When Ba$_{2}$ReH$_{7}$ in Fmm2, No. 42 is calculated with DFT (r2SCAN), the quadrupole coupling size (Re) is 361 MHz and the highest NQR line (Re) is 107 MHz. When NaCa$_{2}$IO$_{6}$ in P2$_{1}$/c, No. 14 is calculated with DFT (r2SCAN), the quadrupole coupling size (Ca) is 2.59 MHz, the highest NQR line (Ca) is 0.516 MHz, the field gradient Vzz (I) is 0.70 ×10²¹ V/m², the field gradient's asymmetry (I) is 0.62, the quadrupole coupling size (I) is 11.7 MHz and the highest NQR line (I) is 3.29 MHz. We ran DFT (r2SCAN) on SrGaGeH in P3m1 and found that its quadrupole coupling size (Ga) is 19.3 MHz, its highest NQR line (Ga) is 9.65 MHz, its field gradient Vzz (Ge) is -8.04 ×10²¹ V/m², its field gradient's asymmetry (Ge) is 0.00, its quadrupole coupling size (Ge) is 38.1 MHz and its highest NQR line (Ge) is 6.35 MHz. We ran r²SCAN+rVV10 on CuOF$_{2}$ in C2/m, No. 12 and found that its quadrupole coupling size (O) is 8.82 MHz and its highest NQR line (O) is 2.65 MHz. When Ba$_{2}$PdZn$_{4}$Si$_{3}$ in P$\bar{4}$m2, No. 115 is calculated with DFT (r2SCAN), the quadrupole coupling size (Pd) is 182 MHz and the highest NQR line (Pd) is 54.7 MHz. When V$_{2}$RuGe in Ama2, No. 40 is calculated with DFT (r2SCAN), the quadrupole coupling size (Ge) is 10.3 MHz and the highest NQR line (Ge) is 1.67 MHz. When CsMg$_{2}$In$_{2}$Cl$_{7}$ in R32, No. 155 is calculated with r²SCAN+rVV10, the quadrupole coupling size (Mg) is 5.62 MHz, the highest NQR line (Mg) is 1.69 MHz, the field gradient Vzz (In) is -8.93 ×10²¹ V/m², the field gradient's asymmetry (In) is 0.00, the quadrupole coupling size (In) is 167 MHz and the highest NQR line (In) is 27.8 MHz. We ran r²SCAN+U on Sr$_{2}$CoO$_{3}$Cl in P2$_{1}$/m, No. 11 and found that its quadrupole coupling size (Cl) is 1.06 MHz and its highest NQR line (Cl) is 0.535 MHz. When TiV$_{2}$MoO$_{6}$ in R3, No. 146 is calculated with r²SCAN+U, the quadrupole coupling size (Mo) is 0.355 MHz and the highest NQR line (Mo) is 0.107 MHz. We ran DFT (r2SCAN) on SrPdZn$_{2}$Si in Imm2, No. 44 and found that its quadrupole coupling size (Pd) is 116 MHz, its highest NQR line (Pd) is 31.6 MHz, its field gradient Vzz (Si) is 2.22 ×10²¹ V/m² and its field gradient's asymmetry (Si) is 0.01. When HfCrCo in Imma, No. 74 is calculated with DFT (r2SCAN), the quadrupole coupling size (Cr) is 11.9 MHz, the highest NQR line (Cr) is 6.69 MHz, the field gradient Vzz (Co) is 2.22 ×10²¹ V/m², the field gradient's asymmetry (Co) is 0.38, the quadrupole coupling size (Co) is 22.6 MHz and the highest NQR line (Co) is 4.77 MHz. When BiScS$_{2}$ in R$\bar{3}$m, No. 166 is calculated with DFT (r2SCAN), the quadrupole coupling size (Sc) is 2.56 MHz, the highest NQR line (Sc) is 0.548 MHz, the field gradient Vzz (S) is 5.77 ×10²¹ V/m², the field gradient's asymmetry (S) is 0.00, the quadrupole coupling size (S) is 9.68 MHz and the highest NQR line (S) is 4.84 MHz. We ran r²SCAN+U on KCoTeO$_{6}$ in P312, No. 149 and found that its quadrupole coupling size (O) is 6.51 MHz and its highest NQR line (O) is 1.75 MHz. We ran DFT (r2SCAN) on Ba$_{7}$In(BO$_{3}$)$_{6}$ in R$\bar{3}$, No. 148 and found that its quadrupole coupling size (B) is 2.56 MHz and its highest NQR line (B) is 1.29 MHz. When ZrTiSe$_{4}$ in P2/m, No. 10 is calculated with r²SCAN+rVV10, the quadrupole coupling size (Ti) is 10.2 MHz and the highest NQR line (Ti) is 2.19 MHz. When ZrZn$_{11}$Al in C2/m, No. 12 is calculated with DFT (r2SCAN), the quadrupole coupling size (Al) is 1.91 MHz and the highest NQR line (Al) is 0.571 MHz. We ran DFT (r2SCAN) on Ru$_{2}$TiSi in P4/mmm, No. 123 and found that its quadrupole coupling size (Ti) is 12.8 MHz, its highest NQR line (Ti) is 2.75 MHz, its field gradient Vzz (Si) is 2.13 ×10²¹ V/m² and its field gradient's asymmetry (Si) is 0.00. We ran DFT (r2SCAN) on BaAg$_{4}$Ge in Cmcm, No. 63 and found that its quadrupole coupling size (Ge) is 22.5 MHz and its highest NQR line (Ge) is 3.72 MHz. We ran r²SCAN+rVV10 on MnTaS$_{4}$ in P2/m, No. 10 and found that its quadrupole coupling size (Ta) is 1142 MHz and its highest NQR line (Ta) is 226 MHz. We ran DFT (r2SCAN) on K$_{2}$TcBr$_{2}$F$_{4}$ in C2/m, No. 12 and found that its quadrupole coupling size (Tc) is 39.7 MHz, its highest NQR line (Tc) is 6.60 MHz, its field gradient Vzz (Br) is 32.0 ×10²¹ V/m², its field gradient's asymmetry (Br) is 0.02, its quadrupole coupling size (Br) is 239 MHz and its highest NQR line (Br) is 119 MHz. We ran DFT (r2SCAN) on VMo$_{4}$Cr in P4/mmm, No. 123 and found that its quadrupole coupling size (Cr) is 4.92 MHz and its highest NQR line (Cr) is 2.46 MHz. When Ca$_{2}$SbS in R$\bar{3}$m, No. 166 is calculated with r²SCAN+rVV10, the quadrupole coupling size (Sb) is 390 MHz, the highest NQR line (Sb) is 117 MHz, the field gradient Vzz (S) is -0.15 ×10²¹ V/m², the field gradient's asymmetry (S) is 0.00, the quadrupole coupling size (S) is 0.255 MHz and the highest NQR line (S) is 0.128 MHz. When Zr$_{2}$Mn$_{3}$Ga in R$\bar{3}$m, No. 166 is calculated with DFT (r2SCAN), the quadrupole coupling size (Mn) is 26.0 MHz, the highest NQR line (Mn) is 7.50 MHz, the field gradient Vzz (Ga) is -1.68 ×10²¹ V/m², the field gradient's asymmetry (Ga) is 0.46, the quadrupole coupling size (Ga) is 6.94 MHz and the highest NQR line (Ga) is 3.59 MHz. When C17H19IrOS in P-1 is calculated with r²SCAN+rVV10, the quadrupole coupling size (S) is 19.4 MHz and the highest NQR line (S) is 11.2 MHz. We ran DFT (r2SCAN) on Mg$_{8}$Zn$_{2}$Al in Immm, No. 71 and found that its quadrupole coupling size (Al) is 1.48 MHz and its highest NQR line (Al) is 0.426 MHz. We ran DFT (r2SCAN) on SrNiUS$_{4}$ in P2$_{1}$/m, No. 11 and found that its quadrupole coupling size (Ni) is 29.1 MHz and its highest NQR line (Ni) is 14.7 MHz. We ran r²SCAN+rVV10 on RbK2ScI6 in R3 and found that its quadrupole coupling size (Sc) is 0.370 MHz and its highest NQR line (Sc) is 0.079 MHz. When Ba$_{2}$Mg$_{2}$Zn$_{15}$ in R$\bar{3}$m, No. 166 is calculated with DFT (r2SCAN), the quadrupole coupling size (Mg) is 2.08 MHz and the highest NQR line (Mg) is 0.623 MHz. We ran DFT (r2SCAN) on Cr$_{2}$Co$_{3}$Zn in P4/mmm, No. 123 and found that its quadrupole coupling size (Zn) is 7.21 MHz and its highest NQR line (Zn) is 2.16 MHz. When C$_{16}$H$_{12}$CoN$_{2}$O$_{6}$ in P2$_{1}$/c, No. 14 is calculated with r²SCAN+rVV10, the quadrupole coupling size (Co) is 106 MHz and the highest NQR line (Co) is 21.5 MHz. When Ba$_{3}$CeVS$_{6}$ in R$\bar{3}$c, No. 167 is calculated with r²SCAN+rVV10, the quadrupole coupling size (V) is 3.15 MHz, the highest NQR line (V) is 0.676 MHz, the field gradient Vzz (S) is 2.16 ×10²¹ V/m², the field gradient's asymmetry (S) is 0.18, the quadrupole coupling size (S) is 3.62 MHz and the highest NQR line (S) is 1.82 MHz. We ran r²SCAN+U on CuV$_{2}$(P$_{2}$O$_{7}$)$_{2}$ in P2$_{1}$/c, No. 14 and found that its quadrupole coupling size (V) is 10.0 MHz and its highest NQR line (V) is 2.13 MHz.